Formula & Symmetry & Functional & Result \\
\hline
IrCu7Zn3 & Cm & r2SCAN meta-GGA & principal EFG component V$_{zz}$ at the Ir site -4.46 ×10²¹ V/m²; electric field gradient asymmetry η at the iridium nucleus 0.74; modulus of the iridium nuclear quadrupole coupling e²Qq/h 87.9 MHz; frequency of the uppermost Ir NQR line 47.8 MHz \\
Au1 Pt1 Sn4 & No. 123 & r2SCAN meta-GGA & principal EFG component V$_{zz}$ at the Au site -1.49 ×10²¹ V/m²; electric field gradient asymmetry η at the gold nucleus 0.00; modulus of the gold nuclear quadrupole coupling e²Qq/h 19.7 MHz; frequency of the uppermost Au NQR line 9.84 MHz \\
Sr3MgOs2O9 & P-3m1 & r2SCAN meta-GGA & principal EFG component V$_{zz}$ at the Os site -0.70 ×10²¹ V/m²; electric field gradient asymmetry η at the osmium nucleus 0.00 \\
Cr4 Pt1 Rh3 & No. 51 & r2SCAN meta-GGA & principal EFG component V$_{zz}$ at the Pt site 10.0 ×10²¹ V/m²; electric field gradient asymmetry η at the platinum nucleus 0.93 \\
Sc2Ir2Zn & Immm & r2SCAN meta-GGA & principal EFG component V$_{zz}$ at the Ir site -41.1 ×10²¹ V/m²; electric field gradient asymmetry η at the iridium nucleus 0.70 \\
Hf1 Pt1 Zn2 & No. 63 & r2SCAN meta-GGA & principal EFG component V$_{zz}$ at the Pt site -25.2 ×10²¹ V/m²; electric field gradient asymmetry η at the platinum nucleus 0.62 \\
Au2 Ba8 Pt1 Zn1 & No. 10 & r2SCAN meta-GGA & principal EFG component V$_{zz}$ at the Pt site -7.40 ×10²¹ V/m²; electric field gradient asymmetry η at the platinum nucleus 0.40; principal EFG component V$_{zz}$ at the Au site 2.28 ×10²¹ V/m²; electric field gradient asymmetry η at the gold nucleus 0.57; modulus of the gold nuclear quadrupole coupling e²Qq/h 30.1 MHz; frequency of the uppermost Au NQR line 15.9 MHz \\
Au1 Bi1 Te2 & No. 166 & r2SCAN+rVV10 & principal EFG component V$_{zz}$ at the Au site -39.1 ×10²¹ V/m²; electric field gradient asymmetry η at the gold nucleus 0.00 \\
Au1 Sn3 Sr2 & No. 8 & r2SCAN meta-GGA & principal EFG component V$_{zz}$ at the Au site -7.13 ×10²¹ V/m²; electric field gradient asymmetry η at the gold nucleus 0.40; modulus of the gold nuclear quadrupole coupling e²Qq/h 94.2 MHz; frequency of the uppermost Au NQR line 48.4 MHz \\
Ac2OsO6 & P21/c & r2SCAN meta-GGA & principal EFG component V$_{zz}$ at the Os site -14.5 ×10²¹ V/m²; electric field gradient asymmetry η at the osmium nucleus 0.89; modulus of the osmium nuclear quadrupole coupling e²Qq/h 302 MHz; frequency of the uppermost Os NQR line 170 MHz \\
Co1 Ir2 Ta1 & No. 123 & r2SCAN meta-GGA & principal EFG component V$_{zz}$ at the Ir site 13.8 ×10²¹ V/m²; electric field gradient asymmetry η at the iridium nucleus 0.16; modulus of the iridium nuclear quadrupole coupling e²Qq/h 272 MHz; frequency of the uppermost Ir NQR line 137 MHz \\
Ba8AuO2 & C2/m & r2SCAN+rVV10 & principal EFG component V$_{zz}$ at the Au site 22.1 ×10²¹ V/m²; electric field gradient asymmetry η at the gold nucleus 0.05; modulus of the gold nuclear quadrupole coupling e²Qq/h 292 MHz; frequency of the uppermost Au NQR line 146 MHz \\